LDA predicts that tetragonal CoMg [P4/mmm, no. 123] has a near-Fermi-level density of states (DOS, window half-width ≈ 0.2 eV) of 1.548 states/eV per atom, a mean carrier speed at the Fermi energy of 2.381 10⁵ m/s, a spin polarisation near the Fermi level of -75.79 % and a maximum spin magnetic moment on a single atom of 1.065 μ_B.